Q: What does r²SCANh give for MgAl₂SnP₄ (I-4, tetragonal)?
A: The theoretical least direct gap is 2.33 eV, the density is 2.97 g/cm³ and the energy above competing phases is 13 meV/atom.

Q: What does r2SCAN give for Y₄Zr₃O₁₂ (P-1, triclinic)?
A: The theoretical least direct gap is 4.86 eV.

Q: What does HSE06 give for Na₄CuAuAs₂ (C2/m, monoclinic)?
A: The theoretical least direct gap is 1.09 eV.

Task: estimate the PBE0 result for KTaF6 (R-3).
Answer: theoretical least direct gap 9.45 eV and density 4.16 g/cm³

Task: estimate the r²SCAN+U result for MnAl₂SiO₆ (C2, monoclinic).
Answer: theoretical least direct gap 3.34 eV

Q: What does r²SCAN+U+rVV10 give for Mn4NCl5 (C2/m)?
A: The theoretical least direct gap is 2.20 eV.

Q: What does HSE06 give for HfZr₂Se₄S₂ (C2/m, monoclinic)?
A: The theoretical least direct gap is 1.39 eV.

Q: What does HSE06 give for SrV₂F₁₂ (P-4m2, tetragonal)?
A: The theoretical least direct gap is 4.90 eV.

Task: estimate the PBE0 result for B2SO6 (P6/mcc).
Answer: theoretical least direct gap 9.45 eV, density 1.89 g/cm³ and energy above competing phases 35 meV/atom

Q: What does HSE06 give for Bi₂O₂Te (P-3m1, trigonal)?
A: The theoretical least direct gap is 1.81 eV.

Task: estimate the r2SCAN result for Sr₂GaRuO₆ (P4/mmm, tetragonal).
Answer: theoretical least direct gap 1.31 eV

Q: What does HSE06 give for Pb₂LuTaO₆ (Fm-3m, cubic)?
A: The theoretical least direct gap is 3.49 eV.

Task: estimate the r²SCAN0 result for ordered Rb₀.₅K₀.₅Br (Fm-3m, cubic).
Answer: theoretical least direct gap 6.57 eV, density 3.55 g/cm³ and energy above competing phases 45 meV/atom

Task: estimate the HSE06 result for NaY(CO3)2 (R3m).
Answer: theoretical least direct gap 5.67 eV, density 3.36 g/cm³ and energy above competing phases 84 meV/atom

Task: estimate the r²SCAN+U+rVV10 result for Li₁₃Cr₅O₁₈ (C2/c, monoclinic).
Answer: theoretical least direct gap 0.61 eV

Task: estimate the HSE06 result for Dy₂O₃ (R-3c, rhombohedral) (remark: 4f levels left out).
Answer: theoretical least direct gap 6.13 eV
As measured, Dy2O3 (Ia-3) has a band gap of 5.0 eV.